Calculated properties

- reaction Ru(Me-amd)2(CO)2* → Ru(CH3NC(CH3)NCH2)(Me-amd)(CO)2* + H* on Ru(0001) precovered with 23.9 B per nm², 1.59 nm² cell, Me-amd: N,N'-dimethylacetamidinate: optB88-vdW//rev-vdW-DF2 (remark: the same calculation in rev-vdW-DF2 missed its lab check on clean surfaces' barriers; the surface itself rearranges; the saddle has no imaginary mode on a rigid slab; the search may have missed a lower arrangement of the layer) barrier height from the adsorbed reactant to the transition state 0.89 eV
- BHOC(CH<sub>3</sub>)(CHC(CH<sub>3</sub>)(O))* → acac* + BH* on Ir(100), acac: acetylacetonate: optB88-vdW//rev-vdW-DF2 (remark: the same calculation in rev-vdW-DF2 missed its lab check) barrier height from the adsorbed reactant to the transition state 0.76 eV
- RhF<sub>6</sub>* dissociation to RhF<sub>5</sub>* + F* on NH/Rh(111) with 6.0 NH species/nm², simulation cell of 1.01 nm² in the surface plane: rev-vdW-DF2 (remark: this method missed its lab check on clean surfaces' barriers; the layer rearranges into a higher form than its reference, and a lower one may exist) barrier height from the adsorbed reactant to the transition state 0.67 eV